- the gas-phase dissociative electron attachment e⁻ + ZnCl(OiPr) → Zn(OiPr) + Cl⁻: PBE0-D3(BJ)//ωB97X-D3(BJ) (remark: not checked against measurements) E_th (thermochemical, 0 K) 0.90 eV
- gas-phase dissociative electron attachment e⁻ + In(C5Me5)Me2 → In(C5Me5)Me⁻ (rearranged) + CH3: ωB97M-V//ωB97X-D3(BJ) (remark: not checked against measurements; a structure keeps a stray imaginary mode) E_th (thermochemical, 0 K) 0.82 eV
- gas-phase electron-impact dissociative ionization CoOCl2 + e⁻ → O⁺ + CoCl2 + 2e⁻: r²SCAN-D4//ωB97X-D3(BJ) (remark: not checked against measurements) E_th (thermochemical, 0 K) 16.57 eV
- loss of F⁻ from PFBr2 on gas-phase electron attachment to leave neutral PBr2: r²SCAN-D4//ωB97X-D3(BJ) (remark: not checked against measurements) E_th (thermochemical, 0 K) 1.52 eV
- the gas-phase dissociative ionization e⁻ + Al(NH2)3 → Al(NH2)2 + NH2⁺ + 2 e⁻: CCSD(T)//ωB97X-D3(BJ) (remark: not checked against measurements) E_th (thermochemical, 0 K) 15.73 eV
- gas-phase electron-impact dissociative ionization SeO2Cl + e⁻ → Cl⁺ + SeO2 + 2e⁻: CCSD(T)//ωB97X-D3(BJ) (remark: not checked against measurements) E_th (thermochemical, 0 K) 13.35 eV
- dissociative electron attachment to gas-phase SO2Br2 yielding SOBr2⁻ + O: ωB97M-V//ωB97X-D3(BJ) (remark: not checked against measurements) E_th (thermochemical, 0 K) 1.26 eV
- the gas-phase ion-pair formation e⁻ + C2H5 → CH3⁺ + CH2⁻ + e⁻, parent molecule: ethyl radical: r²SCAN-D4//ωB97X-D3(BJ) (remark: not checked against measurements) E_th (thermochemical, 0 K) 13.65 eV
- O⁺ + La + 2e⁻ channel in the electron ionization of gas-phase LaO: PBE0-D3(BJ)//ωB97X-D3(BJ) (remark: not checked against measurements; includes a large, rough spin-orbit shift; an atom's spin-orbit lowering may be too small) E_th (thermochemical, 0 K) 21.50 eV
- the gas-phase dissociative ionization e⁻ + ZnMe(OCH2CF3) → Zn(OCH2CF3) + CH3⁺ + 2 e⁻: r²SCAN-D4//ωB97X-D3(BJ) (remark: not checked against measurements) E_th (thermochemical, 0 K) 13.18 eV
- gas-phase DI process e⁻ + SiCl2(NH2)2 → 2e⁻ + SiCl2(NH2)⁺ + NH2: ωB97M-V//ωB97X-D3(BJ) (remark: not checked against measurements) E_th (thermochemical, 0 K) 11.70 eV
- electron-impact ion-pair formation from gas-phase RhBr(CO)2 giving Rh(CO)2⁺ and Br⁻: B2GP-PLYP-D3(BJ)//ωB97X-D3(BJ) (remark: not checked against measurements; a ground state's spin is unsure) E_th (thermochemical, 0 K) 7.92 eV
- gas-phase dissociative electron attachment e⁻ + IrCp(N2) → Ir(N2)⁻ + Cp: B2GP-PLYP-D3(BJ)//ωB97X-D3(BJ) (remark: not checked against measurements; a ground state's spin is unsure) E_th (thermochemical, 0 K) 2.17 eV
- ionizing electron–Ir(SiH3)(CO)2 collision producing Ir(SiH3)(CO) + CO⁺ + 2e in the gas phase: PBE0-D3(BJ)//ωB97X-D3(BJ) (remark: not checked against measurements) E_th (thermochemical, 0 K) 16.15 eV
- gas-phase DEA pathway from BF(OH2) to F plus a B(OH2)⁻ ion consisting of weakly bound subunits: B2GP-PLYP-D3(BJ)//ωB97X-D3(BJ) (remark: not checked against measurements; the neutral has a lower form) E_th (thermochemical, 0 K) 1.82 eV
- gas-phase dissociative electron attachment e⁻ + GaMe3(SMe2) → GaMe2(SMe2) + CH3⁻: B2GP-PLYP-D3(BJ)//ωB97X-D3(BJ) (remark: not checked against measurements) E_th (thermochemical, 0 K) 3.29 eV
- gas-phase dissociative ionization e⁻ + 1-C6H12 → CH2CHCH2CH2 + C2H5⁺ + 2 e⁻, parent molecule: 1-hexene: B2GP-PLYP-D3(BJ)//ωB97X-D3(BJ) (remark: this method's mean absolute error is over its lab check's limit) E_th (thermochemical, 0 K) 11.71 eV
- gas-phase dissociative electron attachment e⁻ + Bi(vinyl)3 → Bi(vinyl)2⁻ + C2H3: B2GP-PLYP-D3(BJ)//ωB97X-D3(BJ) (remark: not checked against measurements) E_th (thermochemical, 0 K) 1.18 eV
- gas-phase dissociative electron attachment e⁻ + AlMe2(OAc) → AlMe2 + OAc⁻: r²SCAN-D4//ωB97X-D3(BJ) (remark: not checked against measurements) E_th (thermochemical, 0 K) 2.74 eV
- the gas-phase dissociative ionization e⁻ + MoO(Me-amd)2 → MoO(Me-amd) + Me-amd⁺ (rearranged) + 2 e⁻, Me-amd: N,N'-dimethylacetamidinato: ωB97M-V//ωB97X-D3(BJ) (remark: not checked against measurements) E_th (thermochemical, 0 K) 12.88 eV
- dissociative electron attachment to gas-phase CH2I2 yielding CHI2⁻ + H: r²SCAN-D4//ωB97X-D3(BJ) (remark: not checked against measurements) E_th (thermochemical, 0 K) 2.06 eV
- gas-phase ion-pair formation e⁻ + TaEtCl3 → TaCl3⁻ + C2H5⁺ + e⁻: ωB97M-V//ωB97X-D3(BJ) (remark: not checked against measurements; a ground state's spin is unsure) E_th (thermochemical, 0 K) 9.37 eV
- the gas-phase dissociative ionization e⁻ + TaCl2 → TaCl + Cl⁺ + 2 e⁻: ωB97M-V//ωB97X-D3(BJ) (remark: not checked against measurements; includes a large, rough spin-orbit shift; a ground state's spin is unsure) E_th (thermochemical, 0 K) 17.90 eV
- gas-phase dissociative ionization e⁻ + ZrCl4(OMe2) → ZrCl4 + Me2O⁺ + 2 e⁻: B2GP-PLYP-D3(BJ)//ωB97X-D3(BJ) (remark: not checked against measurements) E_th (thermochemical, 0 K) 10.63 eV
- electron-impact ion-pair formation from gas-phase BCl(OH)2 giving B(OH)2⁺ and Cl⁻: CCSD(T)//ωB97X-D3(BJ) (remark: not checked against measurements) E_th (thermochemical, 0 K) 8.48 eV
- the gas-phase ion-pair formation e⁻ + TiClBr2 → TiClBr⁺ + Br⁻ + e⁻: r²SCAN-D4//ωB97X-D3(BJ) (remark: not checked against measurements) E_th (thermochemical, 0 K) 8.57 eV
- the gas-phase dissociative ionization e⁻ + HfCl2(NH3) → HfCl(NH3)⁺ + Cl + 2 e⁻: PBE0-D3(BJ)//ωB97X-D3(BJ) (remark: not checked against measurements) E_th (thermochemical, 0 K) 10.79 eV
- gas-phase dissociative electron attachment e⁻ + GeMe3(OMe) → GeMe3⁻ + OCH3: PBE0-D3(BJ)//ωB97X-D3(BJ) (remark: not checked against measurements) E_th (thermochemical, 0 K) 2.69 eV
- the gas-phase dissociative ionization e⁻ + NHtBu → (CH3)2CNH + CH3⁺ + 2 e⁻, parent molecule: tert-butylaminyl radical: CCSD(T)//ωB97X-D3(BJ) (remark: not checked against measurements) E_th (thermochemical, 0 K) 10.39 eV
- electron-impact ion-pair formation from gas-phase VOBr2 giving VOBr⁺ and Br⁻: CCSD(T)//ωB97X-D3(BJ) (remark: not checked against measurements; some of this molecule's thresholds have a large triples correction) E_th (thermochemical, 0 K) 8.91 eV
- gas-phase electron-impact dissociative ionization CF2Br2 + e⁻ → F⁺ + CFBr2 + 2e⁻: PBE0-D3(BJ)//ωB97X-D3(BJ) E_th (thermochemical, 0 K) 22.12 eV
- gas-phase reaction e + AlCl2(NC4H8) → AlCl2 + NC4H8⁺ + 2e with rearrangement of the cation, ligand: pyrrolidino: CCSD(T)//ωB97X-D3(BJ) (remark: not checked against measurements) E_th (thermochemical, 0 K) 9.27 eV